DFT results

crystal  space group  theory  result
Sc$_4$AuPSe$_2$  P2/m  r²SCAN  electrons per atom (filled shells, Se 4p) 4.8; band centre from the Fermi level (filled shells, Se 4p) -4.65 eV
Rb$_3$Ce$_2$YSe$_6$  C2/m  r²SCAN+rVV10  electrons per atom (filled shells, Rb 4p) 6.0; band centre from the valence band top (filled shells, Rb 4p) -11.69 eV; electrons per atom (filled shells, Ce 5d) 1.7; electrons per atom (filled shells, Ce 4f) 1.2; band centre from the valence band top (filled shells, Ce 4f) -0.21 eV; electrons per atom (filled shells, Y 4d) 1.7